Simulation summary

| Crystal | Space group | Case | Theory | Remark | Surface energy [J/m2] |
|---|---|---|---|---|---|
| Mg₃Y₄Ru₂ intermetallic | P2/m, #10 | (110)-oriented surface, thickness t = 3.4 Å | AM05 | doubtful: it includes the strain energy of another functional's geometry | 1.28 |
| calcium lead telluride (Ca₄PbTe₅) | I4/mmm, #139 | (100)-oriented surface, thickness t = 4.5 Å | PET-MAD-S 1.6 (machine-learned potential) | - | 0.49 |
| Co₃Pt₃Ni₂ intermetallic | Immm, #71 | (010)-oriented surface, thickness t = 9.3 Å | DFT (PBEsol) | - | 2.56 |
| Ru5PdGa6 | Immm | (001) surface, 12.7 Å film | HSE06 hybrid DFT | doubtful: it includes the strain energy of another functional's geometry | 2.09 |
| CaCdPb intermetallic | P-62m, #189 | (10-10)-oriented surface, thickness t = 13.3 Å | PET-OMat-S (machine-learned potential) | - | 0.61 |
| MnSbTe | P2₁/c, #14 | (001)-oriented surface, thickness t = 5.9 Å | DFT (PBEsol) | - | 0.46 |
| Ta₅Pt intermetallic | C2/m, #12 | (100)-oriented surface, thickness t = 9.6 Å | r2SCAN+SOC | doubtful: it includes the strain energy of another functional's geometry | 3.60 |
| potassium iridium selenide (KIrSe₂) | R-3m, #166 | (11-20)-oriented surface, thickness t = 7.7 Å | r2SCAN+SOC | doubtful: it includes the strain energy of another functional's geometry | 0.78 |
| sodium nickel oxide (NaNiO₂) | Pmmn, #59 | (010)-oriented surface, thickness t = 11.3 Å | optB88-vdW | doubtful: it includes the strain energy of another functional's geometry | 0.43 |
| Sc2As | P4/nmm | (001) surface, 7.4 Å film | r2SCAN+D3(BJ)-ATM | - | 1.32 |
| Mo₂Cr intermetallic | P-3m1, #164 | (0001)-oriented surface, thickness t = 7.9 Å | MACE-MPA-0 (machine-learned potential) | - | 3.10 |
| CaYPt4Sn2 | P-6m2 | (11-20) surface, 11.3 Å film | rev-vdW-DF2 | doubtful: it includes the strain energy of another functional's geometry | 1.24 |
| Hf4TiN5 | I4/m | (100) surface, 7.0 Å film | MS1 | doubtful: it includes the strain energy of another functional's geometry | 2.00 |
| Sr₄Cu₂Al₃ intermetallic | C2/m, #12 | (110)-oriented surface, thickness t = 15.5 Å | HSE06 hybrid DFT | doubtful: it includes the strain energy of another functional's geometry | 0.66 |
| CaRhZn | Pnma | (010) surface, 6.6 Å film | DFT-LDA | doubtful: it includes the strain energy of another functional's geometry | 1.47 |
| Pt7Pd2 | P-31m | (0001) surface, 13.5 Å film | EAM (force field) | - | 2.42 |